Within DFT-r2SCAN, an O atom (bonded to 3 In and 1 Zn; 2.53 Å from the defect) at an O vacancy holding one H (charge -1; as H on metal; the missing O was bonded to 3 In and 1 Ga; nearest metals Ga at 1.5 Å, Zn at 1.9 Å, Ga at 2.2 Å, Zn at 3.2 Å and Ga at 3.3 Å) in amorphous InGaZnO4 (remark: not checked against measurements; a learned potential made the glass; metals trap two of the electrons, and in HSE06 such forms are almost never as stable as charge +1; without the cell's charged background, about 0.2 eV higher per unit of positive charge; with the core hole its sign may differ) is found to have an O 1s binding energy shift in the initial-state approximation, relative to the O mean in the pristine film of -0.60 eV and an O 1s binding energy shift in the initial-state approximation, relative to the same atom without the defect of -0.10 eV.
Within DFT-r2SCAN, an O atom (bonded to 1 In, 1 Ga and 2 Zn; 2.90 Å from the defect) at an O vacancy holding one H (charge -1; as H on metal; the missing O was bonded to 1 Ga and 2 Zn; nearest metals Ga at 1.8 Å, Zn at 2.0 Å, Zn at 2.6 Å, Zn at 3.2 Å and Zn at 3.7 Å) in amorphous In-Ga-Zn oxide (In:Ga:Zn = 1:1:2) (remark: not checked against measurements; a learned potential made the glass; it may ionize in a larger cell; metals trap two of the electrons, and in HSE06 such forms are almost never as stable as charge +1; includes a lasting rearrangement of the glass; without the cell's charged background, about 0.2 eV higher per unit of positive charge; with the core hole its sign may differ) is found to have an O 1s binding energy shift in the initial-state approximation, relative to the O mean in the pristine film of -0.30 eV and an O 1s binding energy shift in the initial-state approximation, relative to the same atom without the defect of 0.21 eV.
Within DFT-r2SCAN, an O atom (bonded to 4 In; 3.71 Å from the defect) at an O vacancy holding one H (charge +1; as H on metal; the missing O was bonded to 3 In and 1 Ga; nearest metals Ga at 1.7 Å, In at 2.2 Å, In at 2.5 Å, Ga at 3.3 Å and In at 3.4 Å) in amorphous oxide of In and Ga in the atomic ratio 3:1 (remark: not checked against measurements; a learned potential made the glass; without the cell's charged background, about 0.2 eV higher per unit of positive charge; with the core hole its sign may differ) is found to have an O 1s binding energy shift in the initial-state approximation, relative to the O mean in the pristine film of -0.16 eV and an O 1s binding energy shift in the initial-state approximation, relative to the same atom without the defect of 0.15 eV.
Within DFT-r2SCAN, an O atom (bonded to 2 In and 1 Ga; to 2 In, 1 Ga and 1 Zn without the defect; 2.67 Å from the defect) at an O vacancy (charge 0; the missing O was bonded to 2 In and 1 Zn; nearest metals In at 1.6 Å, In at 2.3 Å, Ga at 2.8 Å, Zn at 2.9 Å and Ga at 3.4 Å) in amorphous In-Ga-Zn oxide (In:Ga:Zn = 3:2:1) (remark: not checked against measurements; a learned potential made the glass; with the core hole its sign may differ) is found to have an O 1s binding energy shift in the initial-state approximation, relative to the O mean in the pristine film of -0.28 eV and an O 1s binding energy shift in the initial-state approximation, relative to the same atom without the defect of 0.10 eV.
An O atom (neighbours Ga at 1.82 Å (which has 4 O), Ga at 1.83 Å (4 O), Zn at 2.11 Å (4 O)) in amorphous In-Ga-Zn-O (In:Ga:Zn = 1:3:2) (no defects, quench #2) was studied in DFT-r2SCAN (remark: not checked against measurements; a learned potential made the glass), where its O 1s binding energy shift in the initial-state approximation, relative to the O mean in the pristine film equals -0.15 eV.
An O atom (bonded to 2 In and 2 Zn; 3.28 Å from the defect) at interstitial H (charge +1; as a hydroxyl; nearest metals Ga at 2.5 Å, In at 2.5 Å, In at 2.6 Å, Ga at 2.7 Å and In at 2.8 Å) in amorphous In-Ga-Zn-O (In:Ga:Zn = 4:2:3) was studied in DFT-r2SCAN (remark: not checked against measurements; a learned potential made the glass; without the cell's charged background, about 0.2 eV higher per unit of positive charge; with the core hole its sign may differ), where its O 1s binding energy shift in the initial-state approximation, relative to the O mean in the pristine film equals -0.44 eV and its O 1s binding energy shift in the initial-state approximation, relative to the same atom without the defect equals 0.09 eV.
An O atom (bonded to 3 Ga; 3.64 Å from the defect) at interstitial H (charge +1; as a hydroxyl; nearest metals Ga at 2.4 Å, Ga at 2.5 Å, In at 2.7 Å, Ga at 2.8 Å and Ga at 3.0 Å) in amorphous oxide of In and Ga in the atomic ratio 1:5 was studied in DFT-r2SCAN (remark: not checked against measurements; a learned potential made the glass; without the cell's charged background, about 0.2 eV higher per unit of positive charge; with the core hole its sign may differ), where its O 1s binding energy shift in the initial-state approximation, relative to the O mean in the pristine film equals 0.42 eV and its O 1s binding energy shift in the initial-state approximation, relative to the same atom without the defect equals 0.09 eV.
An O atom (bonded to 2 In, 1 Ga and 1 Zn; 2.90 Å from the defect) (the lower in shift of 2 such) at an O vacancy holding one H (charge +1; as H on metal; the missing O was bonded to 2 In and 2 Zn; nearest metals Zn at 1.8 Å, Zn at 1.9 Å, In at 2.2 Å, In at 2.6 Å and Ga at 3.4 Å) in amorphous In-Ga-Zn-O (In:Ga:Zn = 2:1:2) was studied in DFT-r2SCAN (remark: not checked against measurements; a learned potential made the glass; without the cell's charged background, about 0.2 eV higher per unit of positive charge; with the core hole its sign may differ), where its O 1s binding energy shift in the initial-state approximation, relative to the O mean in the pristine film equals 0.15 eV and its O 1s binding energy shift in the initial-state approximation, relative to the same atom without the defect equals -0.15 eV.
Within DFT-r2SCAN, an O atom (bonded to 3 In; 1.68 Å from the defect) at interstitial H (charge +1; as a hydroxyl; nearest metals In at 2.5 Å, In at 2.6 Å, In at 2.7 Å, In at 2.7 Å and In at 3.0 Å) in amorphous In-Ga-Zn-O (In:Ga:Zn = 5:1:3) (remark: not checked against measurements; a learned potential made the glass; without the cell's charged background, about 0.2 eV higher per unit of positive charge; with the core hole its sign may differ) is found to have an O 1s binding energy shift in the initial-state approximation, relative to the O mean in the pristine film of 0.14 eV and an O 1s binding energy shift in the initial-state approximation, relative to the same atom without the defect of 0.50 eV.
Within DFT-r2SCAN, an O atom (neighbours In at 2.08 Å (which has 5 O), In at 2.13 Å (6 O), In at 2.16 Å (5 O); 2.86 Å from the defect) at an O vacancy (charge 0; the missing O was bonded to 2 In and 2 Zn; nearest metals Zn at 1.6 Å, Zn at 1.9 Å, In at 2.1 Å, In at 2.5 Å and Ga at 3.4 Å) in amorphous In-Ga-Zn-O (In:Ga:Zn = 2:1:1) (remark: not checked against measurements; a learned potential made the glass; with the core hole its sign may differ) is found to have an O 1s binding energy shift in the initial-state approximation, relative to the O mean in the pristine film of 0.12 eV and an O 1s binding energy shift in the initial-state approximation, relative to the same atom without the defect of 0.29 eV.
Within DFT-r2SCAN, an O atom (bonded to 1 In and 2 Ga; 2.94 Å from the defect) at an O vacancy (charge 0; the missing O was bonded to 1 In and 2 Ga; nearest metals Ga at 1.5 Å, Ga at 1.5 Å, In at 2.3 Å, Ga at 2.7 Å and Ga at 3.5 Å) in amorphous In-Ga-Zn-O (In:Ga:Zn = 2:3:1) (remark: not checked against measurements; a learned potential made the glass; with the core hole its sign may differ) is found to have an O 1s binding energy shift in the initial-state approximation, relative to the O mean in the pristine film of 0.35 eV and an O 1s binding energy shift in the initial-state approximation, relative to the same atom without the defect of 0.28 eV.
Within DFT-r2SCAN, an O atom (bonded to 2 Ga and 2 Zn; 2.56 Å from the defect) at interstitial H (charge -1; as H on metal; nearest metals Zn at 1.7 Å, Zn at 1.7 Å, Ga at 2.6 Å, Zn at 2.7 Å and Ga at 3.0 Å) in amorphous In-Ga-Zn-O (In:Ga:Zn = 1:3:6) (remark: not checked against measurements; a learned potential made the glass; usually not the lowest form at this charge; without the cell's charged background, about 0.2 eV higher per unit of positive charge; with the core hole its sign may differ) is found to have an O 1s binding energy shift in the initial-state approximation, relative to the O mean in the pristine film of 0.39 eV and an O 1s binding energy shift in the initial-state approximation, relative to the same atom without the defect of -0.10 eV.
Within DFT-r2SCAN, an O atom (bonded to 3 Ga; 3.06 Å from the defect) at interstitial H (charge -1; as H on metal; nearest metals Ga at 1.5 Å, Ga at 1.9 Å, Ga at 2.9 Å, Ga at 3.2 Å and Ga at 3.3 Å) in amorphous Ga2O3 (remark: not checked against measurements; a learned potential made the glass; usually not the lowest form at this charge; without the cell's charged background, about 0.2 eV higher per unit of positive charge; with the core hole its sign may differ) is found to have an O 1s binding energy shift in the initial-state approximation, relative to the O mean in the pristine film of 0.20 eV and an O 1s binding energy shift in the initial-state approximation, relative to the same atom without the defect of 0.12 eV.
An O atom (bonded to 3 Ga; 2.38 Å from the defect) at interstitial H (charge -1; as H on metal; nearest metals Ga at 1.7 Å, Ga at 2.0 Å, Ga at 2.2 Å, Ga at 2.7 Å and Ga at 2.9 Å) in amorphous oxide of Ga and Zn in the atomic ratio 5:1 was studied in DFT-r2SCAN (remark: not checked against measurements; a learned potential made the glass; usually not the lowest form at this charge; without the cell's charged background, about 0.2 eV higher per unit of positive charge; with the core hole its sign may differ), where its O 1s binding energy shift in the initial-state approximation, relative to the O mean in the pristine film equals -0.11 eV and its O 1s binding energy shift in the initial-state approximation, relative to the same atom without the defect equals -0.36 eV.
An O atom (bonded to 3 Zn; to 4 Zn without the defect; 1.67 Å from the defect) at interstitial H (charge -1; as a hydroxyl; nearest metals Zn at 2.3 Å, Zn at 2.4 Å, Zn at 2.5 Å, Zn at 2.7 Å and Zn at 2.9 Å) in amorphous oxide of In and Zn in the atomic ratio 1:3 was studied in DFT-r2SCAN (remark: not checked against measurements; a learned potential made the glass; it may ionize in a larger cell; metals trap two of the electrons, and in HSE06 such forms are almost never as stable as charge +1; includes a lasting rearrangement of the glass; without the cell's charged background, about 0.2 eV higher per unit of positive charge; with the core hole its sign may differ), where its O 1s binding energy shift in the initial-state approximation, relative to the O mean in the pristine film equals -0.31 eV and its O 1s binding energy shift in the initial-state approximation, relative to the same atom without the defect equals 0.07 eV.
An O atom (neighbours Ga at 1.88 Å (which has 5 O), Ga at 2.06 Å (5 O), Zn at 2.16 Å (5 O), In at 2.16 Å (5 O); 3.84 Å from the defect) at interstitial H (charge -1; as H on metal; nearest metals In at 1.8 Å, In at 2.2 Å, Ga at 2.9 Å, In at 3.0 Å and Zn at 3.7 Å) in amorphous In-Ga-Zn oxide (In:Ga:Zn = 3:1:1) was studied in DFT-r2SCAN (remark: not checked against measurements; a learned potential made the glass; usually not the lowest form at this charge; includes a lasting rearrangement of the glass; without the cell's charged background, about 0.2 eV higher per unit of positive charge; with the core hole its sign may differ), where its O 1s binding energy shift in the initial-state approximation, relative to the O mean in the pristine film equals -0.16 eV and its O 1s binding energy shift in the initial-state approximation, relative to the same atom without the defect equals -0.38 eV.
Within DFT-r2SCAN, an O atom (bonded to 1 In and 2 Ga; to 2 In and 2 Ga without the defect; 2.77 Å from the defect) at an O vacancy holding one H (charge +1; as H on metal; the missing O was bonded to 2 In and 1 Ga; nearest metals In at 2.0 Å, In at 2.1 Å, Ga at 2.8 Å, In at 3.1 Å and Ga at 3.2 Å) in amorphous oxide of In and Ga in the atomic ratio 2:1 (remark: not checked against measurements; a learned potential made the glass; includes a lasting rearrangement of the glass; without the cell's charged background, about 0.2 eV higher per unit of positive charge; with the core hole its sign may differ) is found to have an O 1s binding energy shift in the initial-state approximation, relative to the O mean in the pristine film of 0.41 eV and an O 1s binding energy shift in the initial-state approximation, relative to the same atom without the defect of 0.00 eV.